We ran rev-vdW-DF2 on the band of the Ru-O stretch of O bonded to C and Ru (2 modes per cell) at the reacting site before the step W(CO)5* → W(CO)4* + CO* (earlier: W(CO)6 dissociates at its bond to CO) on bare Ru(0001) (1.0 nm² cell) (remark: not checked against measurements) and found that its out-of-plane IR intensity per cell is 0.3 km/mol.
We ran r2SCAN+rVV10 on the band of the Si-O stretch of OH bonded to Si (mixed with the motion of the slab's own bonds; one mode per cell) at the reacting site before the step O-HfBr3* + H2S → O-HfBr2(SH)* + HBr (earlier: HfBr4 binds at O-H and loses Br as HBr) on hydroxylated α-cristobalite SiO2(101) (single silanols, 4.9 OH/nm²) (1.6 nm² surface cell) (remark: not checked against measurements) and found that its out-of-plane IR intensity per cell is 15 km/mol.